First-principles data

PET-MAD-S 1.6 (machine-learned potential) predicts that ordered WGe₀.₅Si₁.₅ in Amm2, No. 38 has a bulk modulus of 194 GPa.

MACE-MPA-0 (machine-learned potential) gives the V_Al⁰ defect in CsCl-type IrAl (32-atom supercell, Ir-rich conditions) a defect formation energy of 0.6 eV.

DFT-PBE predicts that the (101̄0) facet of PtMnTe₂ in P3̄m1, No. 164 (thickness t = 3.7 Å) (remark: doubtful) has a density of states within about 0.2 eV of the Fermi level of 0.309 states/eV per atom and a spin polarisation near the Fermi level of -21.04 %.

DFT-PBE gives the (0001) facet of TaGeSi in P3₂12, No. 153 (thickness t = 6.6 Å) (remark: doubtful: it includes the strain energy of another functional's geometry) a surface energy of 2.0 J/m2.

DFT (r2SCAN) gives GaAl2 in C2/c a density of states within about 0.4 eV of the Fermi level of 0.391 states/eV per atom.

DFT (LDA) gives P substituting for As (5-fold site) in HfZrAs3Se in Cmm2 (under +3% of biaxial strain in the (110) plane (on the ordered crystal's own axes), 1 in 12) a substitution energy of 0.0 eV.

vdW-DF-C09 gives a two-dimensional (2D) nanosheet of α-GeS (2L) a cleavage energy of 0.7 J/m2.

DFT-PBEsol predicts that the (001) facet of NbTa₂Ge₃Si₃ in C2, No. 5 (thickness t = 13.3 Å) has a surface energy of 2.3 J/m2.